Computed values

Al3P2As (space group P3m1, no. 156) by PET-OMat-S (machine-learned potential) → elastic constant C44 38.51 GPa
LuZnAlC2 (space group P-4m2, no. 115) by PET-OMAD-S (machine-learned potential) → elastic constant C44 41.63 GPa, Poisson's ratio (Hill average) 0.273, longitudinal speed of sound in a polycrystal 5.731 km/s, transverse speed of sound in a polycrystal 3.203 km/s, elastic Debye temperature 442.2 K
ZrNi6Si6 (space group P6/mmm, no. 191) by MACE-MPA-0 (machine-learned potential) → elastic constant C44 92.44 GPa, Poisson's ratio (Hill average) 0.254, longitudinal speed of sound in a polycrystal 7.140 km/s, transverse speed of sound in a polycrystal 4.101 km/s, elastic Debye temperature 588.6 K
InAl2NAs2 (space group I-4m2, no. 119) by LDA → elastic constant C44 41.98 GPa
Ti4Hf2CN (space group P-3m1, no. 164) by PET-OMat-S (machine-learned potential) → elastic constant C44 29.85 GPa, Poisson's ratio (Hill average) 0.335, longitudinal speed of sound in a polycrystal 4.855 km/s, transverse speed of sound in a polycrystal 2.418 km/s, elastic Debye temperature 326.4 K
Ba2SnPbO6 (space group P4/mmm, no. 123) by MACE-MPA-0 (machine-learned potential) → elastic constant C44 59.79 GPa, Poisson's ratio (Hill average) 0.260, longitudinal speed of sound in a polycrystal 5.266 km/s, transverse speed of sound in a polycrystal 2.999 km/s, elastic Debye temperature 397.6 K
MgZn5Se6 (space group R3, no. 146) by MACE-MPA-0 (machine-learned potential) → elastic constant C44 19.41 GPa
CdCu3S4 (space group P3m1) by PET-OMat-S (machine-learned potential) → elastic constant C44 9.89 GPa
HfWNbC3 (space group P3m1, no. 156) by PET-OMat-S (machine-learned potential) → elastic constant C44 212.2 GPa, Poisson's ratio (Hill average) 0.244, longitudinal speed of sound in a polycrystal 6.616 km/s, transverse speed of sound in a polycrystal 3.848 km/s, elastic Debye temperature 564.3 K
InGa3Se4 (space group P3m1, no. 156) by PET-MAD-S 1.6+D3(BJ) (machine-learned potential) → elastic constant C44 9.63 GPa, Poisson's ratio (Hill average) 0.256
SrGaSO2 (space group P4/mmm, no. 123) by PET-OMat-S (machine-learned potential) → elastic constant C44 5.92 GPa, Poisson's ratio (Hill average) 0.381
TiSn2S3Se3 (space group P3m1, no. 156) by PET-OMat-S+D3(BJ) (machine-learned potential) → elastic constant C44 10.67 GPa
LaTeF (space group P4/nmm, no. 129) by PET-MAD-S 1.6 (machine-learned potential) → elastic constant C44 32.78 GPa
ZnSiSb2 (space group R3m, no. 160) by PET-OMat-S (machine-learned potential) → elastic constant C44 19.37 GPa, Poisson's ratio (Hill average) 0.327, longitudinal speed of sound in a polycrystal 3.734 km/s, transverse speed of sound in a polycrystal 1.894 km/s, elastic Debye temperature 206.5 K
ScIn2GaO6 (space group P-6m2, no. 187) by MACE-MPA-0 (machine-learned potential) → elastic constant C44 73.93 GPa, Poisson's ratio (Hill average) 0.317, longitudinal speed of sound in a polycrystal 6.388 km/s, transverse speed of sound in a polycrystal 3.309 km/s, elastic Debye temperature 473.5 K
In2GaAlN4 (space group P3m1, no. 156) by PET-MAD-S 1.6 (machine-learned potential) → elastic constant C44 62.66 GPa
platinum disulphide (space group P-3m1, no. 164) by vdW-DF-cx → elastic constant C44 49.86 GPa
In2PSb (space group R3m) by PET-OMat-S (machine-learned potential) → elastic constant C44 16.96 GPa
PtCu2Al2 (space group R3m) by PET-OMat-S (machine-learned potential) → elastic constant C44 45.77 GPa, Poisson's ratio (Hill average) 0.341, longitudinal speed of sound in a polycrystal 4.567 km/s, transverse speed of sound in a polycrystal 2.242 km/s, elastic Debye temperature 310.7 K
Hg5S4Se (space group I-4m2) by PET-OMAD-S (machine-learned potential) → elastic constant C44 21.20 GPa, Poisson's ratio (Hill average) 0.387, longitudinal speed of sound in a polycrystal 3.096 km/s, transverse speed of sound in a polycrystal 1.328 km/s, elastic Debye temperature 150.8 K
EuPbTe2 (space group R-3m, no. 166) by PET-OMat-S (machine-learned potential) → elastic constant C44 31.18 GPa, Poisson's ratio (Hill average) 0.275, longitudinal speed of sound in a polycrystal 2.956 km/s, transverse speed of sound in a polycrystal 1.647 km/s, elastic Debye temperature 165.7 K
Zr2PtCu (space group P4/mmm, no. 123) by SevenNet-l3i5 (machine-learned potential) → elastic constant C44 44.33 GPa, Poisson's ratio (Hill average) 0.403, longitudinal speed of sound in a polycrystal 4.074 km/s, transverse speed of sound in a polycrystal 1.641 km/s, elastic Debye temperature 210.5 K
Al3PAs2 (space group P3m1, no. 156), on the lattice of Ga3PAs2 by GFN1-xTB (tight binding) → elastic constant C44 23.80 GPa, Poisson's ratio (Hill average) 0.243, longitudinal speed of sound in a polycrystal 4.987 km/s, transverse speed of sound in a polycrystal 2.905 km/s, elastic Debye temperature 335.1 K
RuNi2Al6 (space group P-3m1, no. 164) by PET-OMat-S (machine-learned potential) → elastic constant C44 33.39 GPa, Poisson's ratio (Hill average) 0.357, longitudinal speed of sound in a polycrystal 6.012 km/s, transverse speed of sound in a polycrystal 2.838 km/s, elastic Debye temperature 379.1 K
ZrMoN2 (space group P-3m1, no. 164) by PET-OMat-S (machine-learned potential) → elastic constant C44 183.0 GPa
Hf4TiC5 (space group R-3m, no. 166) by SevenNet-l3i5 (machine-learned potential) → elastic constant C44 187.1 GPa, Poisson's ratio (Hill average) 0.209, longitudinal speed of sound in a polycrystal 6.490 km/s, transverse speed of sound in a polycrystal 3.934 km/s, elastic Debye temperature 563.9 K
TiNbCAl (space group R3m, no. 160) by PET-MAD-S 1.6 (machine-learned potential) → elastic constant C44 94.39 GPa, Poisson's ratio (Hill average) 0.230, longitudinal speed of sound in a polycrystal 7.408 km/s, transverse speed of sound in a polycrystal 4.385 km/s, elastic Debye temperature 596.8 K
TiMoC (space group P3m1, no. 156) by SevenNet-0 (machine-learned potential) → elastic constant C44 82.37 GPa, Poisson's ratio (Hill average) 0.304, longitudinal speed of sound in a polycrystal 6.943 km/s, transverse speed of sound in a polycrystal 3.682 km/s, elastic Debye temperature 523.3 K
ZrPtGe (space group F-43m) by r²SCAN → elastic constant C44 79.91 GPa, Poisson's ratio (Hill average) 0.316, longitudinal speed of sound in a polycrystal 4.930 km/s, transverse speed of sound in a polycrystal 2.557 km/s, elastic Debye temperature 316.1 K
rock-salt hafnium(III) nitride by TPSS → elastic constant C44 114.9 GPa, Poisson's ratio (Hill average) 0.261, longitudinal speed of sound in a polycrystal 5.978 km/s, transverse speed of sound in a polycrystal 3.398 km/s, elastic Debye temperature 497.0 K [measured: C44 = 150 GPa (rock salt), Poisson's ratio = 0.25 (cubic), Debye temperature = 421 K (B1, calorimetric, computed per mole of metal atoms only, low-temperature specific heat)]
Mg2MnZnO4 (space group P4mm) by SevenNet-l3i5 (machine-learned potential) (remark: not the ground state) → elastic constant C44 76.30 GPa, Poisson's ratio (Hill average) 0.290, longitudinal speed of sound in a polycrystal 6.838 km/s, transverse speed of sound in a polycrystal 3.720 km/s, elastic Debye temperature 569.0 K
SnTi5N8 (space group R-3m, no. 166) by MACE-MPA-0 (machine-learned potential) → elastic constant C44 63.11 GPa, Poisson's ratio (Hill average) 0.335, longitudinal speed of sound in a polycrystal 7.973 km/s, transverse speed of sound in a polycrystal 3.975 km/s, elastic Debye temperature 591.7 K